First-principles data

interstitial Sb in amorphous Ru80P20, relaxed from the largest voids, mean over sites; PBEsol on r2SCAN geometries (remark: the same calculation in r2SCAN missed its lab check; a learned potential made the glass; other atoms move most in some hops; single hops understate the barrier to diffusion); activation energy of the lowest-barrier elementary jump: 1.59 eV
interstitial La in amorphous TiSi, relaxed from the largest voids, mean over sites; RPBE on r2SCAN geometries (remark: the same calculation in r2SCAN missed its lab check; a learned potential made the glass; some hops end in hardly any well; single hops understate the barrier to diffusion); activation energy of the lowest-barrier elementary jump: 2.10 eV; solution energy at the transition state of the lowest-barrier hop (bulk La reference): 2.92 eV
an extra V atom in amorphous Ru50Ti50, relaxed from the largest voids, mean over sites; r²SCAN (remark: this method missed its lab check; a learned potential made the glass; other atoms move most in some hops; single hops understate the barrier to diffusion); activation energy of the lowest-barrier elementary jump: 1.09 eV
interstitial Y in amorphous Ni55W45, relaxed from the largest voids, mean over sites; PBEsol on r2SCAN geometries (remark: the same calculation in r2SCAN missed its lab check; a learned potential made the glass; other atoms move most in some hops; single hops understate the barrier to diffusion); activation energy of the lowest-barrier elementary jump: 2.36 eV
interstitial In in amorphous W39Si23N38, relaxed from the largest voids, mean over sites; RPBE on r2SCAN geometries (remark: the same calculation in r2SCAN missed its lab check; a learned potential made the glass; other atoms move most in some hops; single hops understate the barrier to diffusion); activation energy of the lowest-barrier elementary jump: 2.33 eV; solution energy at the transition state of the lowest-barrier hop (bulk In reference): 3.35 eV
an extra Zr atom in amorphous Zr41Si11N48, relaxed from the largest voids, mean over sites; PBEsol on r2SCAN geometries (remark: the same calculation in r2SCAN missed its lab check; a learned potential made the glass; other atoms move most in some hops; some hops don't start from their lowest state; the glass settled further at some sites; single hops understate the barrier to diffusion); activation energy of the lowest-barrier elementary jump: 1.21 eV; solution energy at the transition state of the lowest-barrier hop (bulk Zr reference): 0.20 eV
an extra Mg atom in amorphous Ru70Ta30, relaxed from the largest voids, mean over sites; PBEsol on r2SCAN geometries (remark: the same calculation in r2SCAN missed its lab check; a learned potential made the glass; other atoms move most in some hops; some hops don't start from their lowest state; single hops understate the barrier to diffusion); activation energy of the lowest-barrier elementary jump: 1.88 eV
interstitial Ge in amorphous Ta4N5, relaxed from the largest voids, mean over sites; r²SCAN (remark: this method missed its lab check; a learned potential made the glass; other atoms move most in some hops; some hops end in hardly any well; single hops understate the barrier to diffusion); activation energy of the lowest-barrier elementary jump: 2.27 eV
interstitial Zn in amorphous Ta39Al14N47, relaxed from the largest voids, mean over sites; r²SCAN (remark: this method missed its lab check; a learned potential made the glass; other atoms move most in some hops; the glass settled further at some sites; single hops understate the barrier to diffusion); activation energy of the lowest-barrier elementary jump: 1.16 eV; solution energy at the transition state of the lowest-barrier hop (bulk Zn reference): 2.99 eV
interstitial Ga in amorphous ZrB2, relaxed from the largest voids, mean over sites; RPBE on r2SCAN geometries (remark: the same calculation in r2SCAN missed its lab check; a learned potential made the glass; single hops understate the barrier to diffusion); activation energy of the lowest-barrier elementary jump: 1.63 eV; solution energy at the transition state of the lowest-barrier hop (bulk Ga reference): 2.40 eV
interstitial Pt in amorphous Ru70Ta30, relaxed from the largest voids, mean over sites; r²SCAN (remark: this method missed its lab check; a learned potential made the glass; single hops understate the barrier to diffusion); activation energy of the lowest-barrier elementary jump: 1.92 eV
interstitial Zr in amorphous Ti38B25N37, relaxed from the largest voids, mean over sites; PBEsol on r2SCAN geometries (remark: the same calculation in r2SCAN missed its lab check; a learned potential made the glass; some hops don't start from their lowest state; other atoms move most in some hops; single hops understate the barrier to diffusion); activation energy of the lowest-barrier elementary jump: 1.53 eV; solution energy at the transition state of the lowest-barrier hop (bulk Zr reference): -0.15 eV